First-principles data

* gallium phosphide (GaP) (space group R-3m), +2% biaxial strain in the (11-20) plane: GW (G0W0 from PBE) computed band gap 1.05 eV [expt.: unstrained GaP (phase not stated): band gap 2.25 eV (298 K, from conductivity slope or optical absorption edge, not stated which)]
* InBNP (space group R3m): PBE+D3 (remark: doubtful: the gap is so narrow that the bands may be crossed or inverted) computed band gap 0.03 eV